Simulation summary

TiTeSe4O12 (P-1) | MS2 (remark: doubtful: it includes the strain energy of another functional's geometry) | E_mix (ref. TeSe2O6 and TiSe2O6, both P21/c): 1.766 meV atom⁻¹